Simulation summary

When the etch step (*O)3Si(CH3) + HF(g) + H2O(g) → (*O)2SiF(CH3) + *OH + H2O(g) (HF breaking the Si-O back bond, with H2O as the proton's relay) on amorphous SiO₂ slab with 4.1 Si-bound CH₃ groups per nm² of surface (at the Si that starts bonded to O at 1.62, O at 1.64, O at 1.67 and C at 1.85 Å, whose 1.62 Å bond breaks, 1.45 nm² cell) is calculated with HSE06-D3(BJ)//r2SCAN+rVV10 with a ωB97M-V cluster correction (remark: not checked against measurements; may include the release of crowding strain; one patch of a glass that a learned potential made; one site of one small amorphous model), the reaction energy ΔE_r (free reactants → free products) is -0.11 eV and the E(adsorbed products) − E(separated reactants) is -0.60 eV. We ran ωB97M-V//ωB97X-D3(BJ) on gaseous WF3Cl3 (name: trichlorotrifluorotungsten) and found that its energy of the optimised cation relative to the vertically ionised molecule is -1.03 eV and its E(anion, optimized) − E(anion, neutral geometry) is -0.28 eV. When the reaction AlClF* → AlF* + Cl* on Al/Co-terminated CoAl(110) is calculated with rev-vdW-DF2 (remark: this method missed its lab check), the transition-state energy relative to the adsorbed reactant is 0.17 eV. We ran ωB97M-V//r2SCAN+rVV10 on Si₂H₆ on clean Si₀.₅Ge₀.₅(100), p(2×2) reconstruction with asymmetric (buckled) dimers (coverage 0.82 per nm², reacted: split into SiH3 (on Si) and SiH3 (on Ge), 1 Si-Si bond opened) (remark: the same calculation in r2SCAN+rVV10 missed its lab check; one random arrangement of the alloy; other products may be lower) and found that its E_ads for reactive adsorption from the gas phase (negative if exothermic) is -2.36 eV. When the elementary step Al(CH₃)₂Cl* + RhCl(PF₃)₂* → Al(CH₃)₂Cl₂* + Rh(PF₃)₂* on Al/Rh-terminated RhAl(110) is calculated with rev-vdW-DF2 (remark: this method puts whole depositions too far uphill), the ΔE_rxn (species adsorbed separately) is -0.42 eV. When an H atom (of a hydroxyl; nearest O at 1.008 and 1.60 Å; its O has Ga at 2.11 Å (which has 6 O), In at 2.18 Å (6 O), In at 2.51 Å (6 O)) at interstitial H (charge +1; as a hydroxyl; nearest metals Ga at 2.5 Å, In at 2.5 Å, In at 2.6 Å, Ga at 2.7 Å and In at 2.8 Å) in amorphous mixed oxide of indium, gallium and zinc in the atomic proportions 4:2:3 is calculated with HSE06 on r2SCAN geometries (remark: such values missed their lab check, which had only other elements; a learned potential made the glass), the quadrupolar coupling C_Q(²H) is 0.174 MHz and the asymmetry parameter η of the electric field gradient tensor is 0.08. We ran BEEF-vdW on rev-vdW-DF2 geometries on an ordered monolayer of the carboxylic acid C12H22O2 (R-COOH → RCOO* + ½ H2, R = undec-10-enyl) on pristine Cu(111) (3.64 molecules per nm², 1 per cell) (remark: not checked against measurements) and found that its ΔE_rxn per molecule (vs uncoated surface + gas, negative if favourable) is -1.12 eV and its work function of the bare surface is 4.99 eV. We ran scalar-relativistic r2SCAN on an isolated pair of neutral Zn and Bi atoms (lowest electronic state found, the interaction energy over the bare nuclei's repulsion) (remark: not checked against measurements; lacks spin-orbit coupling, which matters here) and found that its Coulomb screening factor for atoms 1.1 Å apart is 0.00404, its Coulomb screening factor for atoms 1.2 Å apart is 0.00280, its Coulomb screening factor for atoms 1.3 Å apart is 0.00194, its Coulomb screening factor for atoms 1.4 Å apart is 0.00135, its Coulomb screening factor for atoms 1.5 Å apart is 0.000941 and its Coulomb screening factor for atoms 1.6 Å apart is 0.000651.